DFT results

crystal, space group, method, conduction-band effective mass [mₑ]
monoclinic Rb2PbHg2Se4, C2/m, r2SCAN+rVV10, 0.37
TlCrF3, P4/mbm, r2SCAN+U, 0.56
monoclinic Na3LiCoTeO6, C2, r2SCAN+U, 0.49
monoclinic Cs3CeSc2S6, C2/m, r2SCAN+rVV10, 0.62
tetragonal La3YCu2O8, P4mm, r2SCAN, 0.78
Li2HgZnF6, R3, r2SCAN, 0.56
monoclinic K3Pr2SmSe6, C2/m, r2SCAN+rVV10, 0.53
olivine LiNiAsO4, -, r2SCAN+U, 0.48
monoclinic TlCa2AcSe4, P2/m, r2SCAN+rVV10, 0.51
tetragonal Ba4P2O, I4/mmm, r2SCAN+rVV10, 0.31
Ba2BiUS6, C2/m, r2SCAN+rVV10, 2.10
rhombohedral Li3Mg5PbSb3, R3m, r2SCAN+rVV10, 0.30
rhombohedral Na2TlAgBr6, R3, r2SCAN+rVV10, 0.50
PbMnInBr5, C2/c, r2SCAN+U+rVV10, 0.93
trigonal NaPbAlF6, P-31c, r2SCAN, 0.82
Cs2RbWF6, Fm-3m, r2SCAN+U, 0.47
monoclinic Zn2(O2)F4, C2/m, r2SCAN+rVV10, 6.60
Na2CaFeO4, I-4, r2SCAN+U, 4.90
rhombohedral CsK(ClO4)2, R-3m, r2SCAN, 0.58
triclinic AgBrCl6, P-1, r2SCAN+rVV10, 0.47
Ba(BF4)F, Amm2, r2SCAN, 0.58
monoclinic NaGdPdO3, C2/m, r2SCAN, 0.55
triclinic C14H10O10, P-1, r2SCAN+rVV10, 2.50
tetragonal niobium tetrafluoride, I4/mmm, r2SCAN+rVV10, 2.50